alpha-GaN, Ge on the Ga site paired with a missing Ga atom, charge -1, spin 1/2, about Cs symmetry, nucleus: Ga with 4 N at 1.92 to 1.97 Å, 1.92 Å from the atom with the most spin by DD-PBE0 on HSE06 geometries => quadrupole coupling eQVzz/h of ⁶⁹Ga 14.0 MHz, net spin on the atom (in its Voronoi cell) -0.004 electrons